First-principles data

Ta2NbAsP2 (space group Amm2, orthorhombic), under uniaxial strain of -3% in the [001] direction, other dimensions fixed; r2SCAN; calculated VBM–CBM gap: 0.00 eV
Ca-Ni-Pd-Rh compound Ca6Ni3Pd2Rh (space group Immm, orthorhombic); BLYP (remark: doubtful: it includes the strain energy of another functional's geometry); formation energy referenced to the Fm-3m phases of Ca2NiPd and Ca2NiRh: 3.445 meV per atom
Y3CuPbS7 (space group P63); PET-MAD-S 1.6 (machine-learned potential); ΔEf: -1.60 eV/atom
BaPdSiGe2 (space group I4mm, tetragonal); PBEsol; bulk modulus K: 84 GPa
Ru-Co-Ni compound RuCo2Ni2 (space group R-3m, rhombohedral), biaxially strained by +1.6% in the (0001) plane; SCAN+rVV10; magnetization M: 0.99 μ_B/atom
In2Ga2Sb3As (space group P3m1); PET-MAD-S 1.6 (machine-learned potential); ΔEf: -0.20 eV/atom
calcium hexafluorotitanate (space group Fm-3m, cubic); PET-MAD-S 1.6 (machine-learned potential) (remark: without LO-TO splitting); top zone-centre optical mode: 640 cm^-1
ordered TiPtSn0.75Si0.25 (space group P-43m, cubic); LAK; average electron effective mass: 0.77 m_e
TaWSe3Te (space group P3m1, trigonal); r2SCAN+D3(BJ); ΔEf: -0.59 eV/atom
Mg2ZnIn (space group Cmmm); r2SCAN (remark: doubtful); average DOS within approximately ±0.2 eV of the Fermi level: 0.307 states/eV per atom
TaPt2S3Te3 (space group Cm); rVV10; average DOS within approximately ±0.4 eV of the Fermi level: 0.470 states/eV per atom; arithmetic mean of the Voigt and Reuss shear moduli: 19.65 GPa; VRH-averaged elastic modulus E: 51.28 GPa; frequency of the highest optical mode at Γ in the computed cell: 357.8 cm^-1; ν_VRH: 0.305
cesium strontium indium chloride (CsSrInCl6) (space group P312, trigonal); r2SCAN; lowest Γ-point phonon frequency excluding acoustic modes (imaginary reported as negative): 17.67 cm^-1; average electronic part of the relative permittivity: 2.381; static refractive index n(0) averaged over directions: 1.543; birefringence n∥ − n⊥ relative to the optic axis: -0.055
ordered Al0.75In0.25As0.25Sb0.75 (space group Cm, monoclinic); PET-OMat-S (machine-learned potential); longitudinal sound speed in the polycrystalline material: 4.392 km s⁻¹; polycrystalline transverse sound velocity: 2.471 km s⁻¹; Debye temperature from elastic constants: 263.9 K
Pb2AsI (space group R3m, rhombohedral); PBEsol; average DOS within approximately ±0.2 eV of the Fermi level: 0.065 states/eV per atom
TaW2CN2 (space group Amm2); PBEsol; volume: 10.3 Å^3/atom
half-Heusler lithium zinc antimonide; PET-OMAD-S (machine-learned potential); longitudinal sound speed in the polycrystalline material: 4.067 km s⁻¹; polycrystalline transverse sound velocity: 2.210 km s⁻¹; Debye temperature from elastic constants: 267.0 K